formula, case, method, remark, transition level above valence band of InP (0/-1) [eV], transition level below conduction band of InP (0/-1) [eV], transition level above valence band of amorphous Al2O3 (0/-1) [eV], transition level below conduction band of amorphous Al2O3 (0/-1) [eV]
V_P near the interface of an Al2O3 layer on the In-terminated InP(001) surface, "7.9 Å into the InP from interface 2, the lower cation-terminated (001) face of InP against Al2O3, at a site bonded to 4 In", HSE, one site in one model; a metastable level; this method missed its lab check, 0.92, 0.40, 2.16, 3.28